{"formula": "Zr2GaP", "sg": "Cmcm", "xc": "r²SCAN", "density of states within about 0.2 eV of the Fermi level [states/eV per atom]": 0.392}
{"formula": "Ga3AlP2Sb2", "sg": "P3m1", "case": "-2% uniaxial strain along [11-20]", "xc": "PBEsol", "density of states within about 0.2 eV of the Fermi level [states/eV per atom]": 0.059, "energy relative to the unstrained cell [meV/atom]": 2.894, "uniaxial stress, positive in tension [GPa]": -1.890}
{"formula": "MgCdPt2In2", "sg": "P-4m2, #115", "case": "(001) in-plane biaxial strain of +2%", "xc": "PBEsol", "density of states within about 0.2 eV of the Fermi level [states/eV per atom]": 0.422, "mean in-plane stress, positive in tension [GPa]": 2.339}
{"formula": "HfNi6Al", "sg": "P-6m2", "xc": "PBEsol", "remark": "doubtful: the average over energy may be far from the value at the Fermi level itself, and can even change the other way", "density of states within about 0.2 eV of the Fermi level [states/eV per atom]": 0.919}